Sr2AuP (P21/m)
functional: r²SCAN+rVV10
distance between the nearest gold and phosphorus atoms: 3.11 Å
distance between the nearest strontium and phosphorus atoms: 3.13 Å

CaAgAs (P-62m)
functional: DFT (r2SCAN)
distance between the nearest silver and arsenic atoms: 2.75 Å
distance between the nearest calcium and arsenic atoms: 2.98 Å

lead bromide iodide (PbIBr) (Pnma)
functional: r²SCAN+rVV10
distance between the nearest lead and bromine atoms: 2.98 Å
distance between the nearest lead and iodine atoms: 3.21 Å

defect chalcopyrite cadmium gallium telluride
functional: r²SCAN+rVV10
distance between the nearest gallium and tellurium atoms: 2.63 Å
distance between the nearest cadmium and tellurium atoms: 2.82 Å

GaSe2 (P1)
functional: r²SCAN+rVV10
distance between the nearest gallium and selenium atoms: 2.33 Å
Se–Se nearest-neighbor distance: 2.41 Å

La2TeI2 (R-3m)
functional: r²SCAN+rVV10
distance between the nearest lanthanum and tellurium atoms: 3.16 Å
distance between the nearest lanthanum and iodine atoms: 3.30 Å

indium oxide (In2O3) (Pnma)
functional: DFT (r2SCAN)
distance between the nearest indium and oxygen atoms: 2.09 Å

K2MgMo2O8·2H2O (P-1)
functional: DFT (r2SCAN)
distance between the nearest oxygen and hydrogen atoms: 0.98 Å
distance between the nearest molybdenum and oxygen atoms: 1.74 Å
distance between the nearest magnesium and oxygen atoms: 2.09 Å
distance between the nearest potassium and oxygen atoms: 2.67 Å

Rb2PtAs2 (Cmcm)
functional: r²SCAN+rVV10
As–As nearest-neighbor distance: 2.42 Å
distance between the nearest platinum and arsenic atoms: 2.51 Å
distance between the nearest rubidium and platinum atoms: 3.37 Å
distance between the nearest rubidium and arsenic atoms: 3.46 Å

hafnium titanate (HfTiO4) (P21212)
functional: DFT (r2SCAN)
distance between the nearest titanium and oxygen atoms: 1.89 Å
distance between the nearest hafnium and oxygen atoms: 2.01 Å

Cs2SrV4O12 (P4/mmm)
functional: DFT (r2SCAN)
distance between the nearest vanadium and oxygen atoms: 1.64 Å
distance between the nearest strontium and oxygen atoms: 2.62 Å
distance between the nearest cesium and oxygen atoms: 3.22 Å

Sm2Co(SO4)2(TeO3)2 (P-1)
functional: r²SCAN+U
distance between the nearest sulfur and oxygen atoms: 1.47 Å
distance between the nearest tellurium and oxygen atoms: 1.88 Å
distance between the nearest cobalt and oxygen atoms: 2.07 Å
distance between the nearest samarium and oxygen atoms: 2.33 Å

Zn2Ni3O8 (C2/m)
functional: r²SCAN+U
distance between the nearest nickel and oxygen atoms: 1.83 Å
distance between the nearest zinc and oxygen atoms: 1.93 Å

Yb4Mg4Fe3H22 (P-43m)
functional: DFT (r2SCAN)
distance between the nearest iron and hydrogen atoms: 1.57 Å
distance between the nearest magnesium and hydrogen atoms: 1.85 Å
distance between the nearest ytterbium and hydrogen atoms: 2.32 Å

barium pyrovanadate (Ba2V2O7) (P-1)
functional: DFT (r2SCAN)
distance between the nearest vanadium and oxygen atoms: 1.65 Å
distance between the nearest barium and oxygen atoms: 2.55 Å

BaSn2O3 (Cmcm)
functional: DFT (r2SCAN)
distance between the nearest tin and oxygen atoms: 2.05 Å
distance between the nearest barium and oxygen atoms: 2.71 Å

LuCuO2 (P63/mmc)
functional: DFT (r2SCAN)
distance between the nearest copper and oxygen atoms: 1.81 Å
distance between the nearest lutetium and oxygen atoms: 2.23 Å

Cu2Cr3TiS8 (R-3m)
functional: DFT (r2SCAN)
distance between the nearest copper and sulfur atoms: 2.25 Å
distance between the nearest chromium and sulfur atoms: 2.40 Å
distance between the nearest titanium and sulfur atoms: 2.43 Å

YbNiAl2 (Cmcm)
functional: DFT (r2SCAN)
distance between the nearest nickel and aluminum atoms: 2.44 Å
distance between the nearest ytterbium and nickel atoms: 2.76 Å

PdAsSe (P213)
functional: DFT (r2SCAN)
distance between the nearest arsenic and selenium atoms: 2.43 Å
distance between the nearest palladium and arsenic atoms: 2.52 Å

BiInS2 (R-3m)
functional: r²SCAN+rVV10
distance between the nearest indium and sulfur atoms: 2.60 Å
distance between the nearest bismuth and sulfur atoms: 2.76 Å

W2MoSe6 (P-6m2)
functional: r²SCAN+rVV10
distance between the nearest molybdenum and selenium atoms: 2.53 Å
distance between the nearest tungsten and selenium atoms: 2.53 Å

Ba2BiInTe5 (Cmc21)
functional: r²SCAN+rVV10
distance between the nearest indium and tellurium atoms: 2.76 Å
distance between the nearest bismuth and tellurium atoms: 2.95 Å
distance between the nearest barium and tellurium atoms: 3.48 Å

La5W2O12 (C2/m)
functional: r²SCAN+U
distance between the nearest tungsten and oxygen atoms: 1.93 Å
distance between the nearest lanthanum and oxygen atoms: 2.41 Å